Computed values

1. rhombohedral Np₃YK₄S₈ (R3̄m, No. 166): r²SCAN+rVV10 conduction-band density-of-states effective mass 0.71 m_e, electron effective density of states (Nc) at 300 K 1.5e+19 cm⁻³, energy difference from the first conduction band to the next with the same spin 0.00 eV, energy distance to the bottom of the conduction band of opposite spin 0.38 eV, valence-band hole effective mass 1.4 m_e, valence band DOS mass 2.0 m_e
2. BiCrO3 (R3c): r²SCAN+U conduction-band density-of-states effective mass 1.2 m_e, electron effective density of states (Nc) at 300 K 3.2e+19 cm⁻³, energy difference from the first conduction band to the next with the same spin 0.17 eV, valence-band hole effective mass 2.3 m_e, valence band DOS mass 7.6 m_e, effective density of states at the valence band edge at 300 K 5.3e+20 cm⁻³
3. CdPtF6 (R-3): DFT-r2SCAN conduction-band density-of-states effective mass 6.0 m_e, electron effective density of states (Nc) at 300 K 3.6e+20 cm⁻³, energy separation between the two lowest conduction bands 0.42 eV, valence-band hole effective mass 5.0 m_e, valence band DOS mass 10 m_e, effective density of states at the valence band edge at 300 K 8.5e+20 cm⁻³
4. monoclinic Tl₂TeSe₄ (C2/m, No. 12): r²SCAN+rVV10 conduction-band density-of-states effective mass 0.48 m_e, electron effective density of states (Nc) at 300 K 8.3e+18 cm⁻³, energy separation between the two lowest conduction bands 1.15 eV, valence-band hole effective mass 0.49 m_e, valence band DOS mass 1.7 m_e, effective density of states at the valence band edge at 300 K 5.7e+19 cm⁻³